r2SCAN+rVV10 run on Ca2PtO4(100) surface (space group Pbam, orthorhombic), film 11.4 angstroms in thickness finished: E_vac − E_CBM = 3.76 eV
GGA-PBEsol run on CrNi14Ga (space group P4/mmm, tetragonal), neutral Ga-on-Ni antisite defect (Ga_Ni) (site 3 of 5), 32-atom supercell, elemental reference states finished: defect formation energy = -1.18 eV
r²SCAN run on Au5Cu4, film, in (001) orientation,, thickness of about 7 Å, with substitution of the outermost Au by Zn (remark: doubtful) finished: mean density of states in a window of roughly ±0.2 eV centred on EF = 0.362 states/eV per atom
MS-B86bl run on MgTiZn(100) surface (space group P4/nmm, tetragonal), film 7.9 angstroms in thickness finished: mean density of states in a window of roughly ±0.2 eV centred on EF = 0.777 states/eV per atom
r2SCAN+rVV10 run on Co4CuSe8 (space group F-43m, cubic) (remark: doubtful: it includes the strain energy of another functional's geometry) finished: ΔEf = -0.34 eV per atom
r2SCAN+rVV10 run on Ba2Pd4SnSb3 (space group C222, orthorhombic) finished: mean density of states in a window of roughly ±0.4 eV centred on EF = 0.493 states/eV per atom
r2SCAN+D3(BJ) run on delafossite copper aluminum oxide (space group R-3m, rhombohedral), Ti substitutional on Cu (Ti_Cu), substituted fraction x = 1/13 finished: cell spin magnetic moment = 3 μ_B, largest on-site spin moment = 1.212 μ_B
DFT-LDA run on RhZn2Al6(10-10) surface (space group P-62m, hexagonal), film 6.1 angstroms in thickness finished: E_vac − EF = 4.31 eV